Simulation summary

Task: estimate the PBEsol on rescaled r2SCAN geometries result for C trapped at a vacancy of Rh in RhSi [Pnma] (remark: not checked against measurements).
Answer: common logarithm of the vacancy content per matrix atom that puts half of the C in C–vacancy complexes at 100 °C -24.4, common logarithm of the vacancy content per matrix atom that puts half of the C in C–vacancy complexes at 400 °C -13.7 and common logarithm of the vacancy content per matrix atom that puts half of the C in C–vacancy complexes at 800 °C -8.6